First-principles data

Compound & Case & Method & Remark & O 1s core-level binding energy (CLBE, from the surface's pre-adsorption vacuum level, aligned to one measured peak) [eV] & O 1s relative binding energy (substrate line set to zero) [eV] \\
\hline
α-cristobalite SiO2(101) with 4.9 single silanols per nm² & O atom (in C2H6InO3; bonded to O and In; accepting an H bond from O) of the adsorbed product of the step O-InMe2* + O3 → O-InMe(OOOMe)* (earlier: InMe3 binds at O-H and loses Me as CH4), coverage 0.61 per nm² & PBEsol ΔSCF on r2SCAN+rVV10 geometries & its lab check passed, but had no case like this; the product may have lower forms & 538.01 & 0.07 \\